Simulation summary

## SrPdPt3Ag (space group R3m)
r²SCAN results
volume: 18.5 Å³ per atom

## Ta8AlGaGe2 (space group P422, tetragonal), (001) plane strained biaxially by +1.2%
r²SCAN results
lowest optical phonon at the zone centre (negative if imaginary): 92.36 cm⁻¹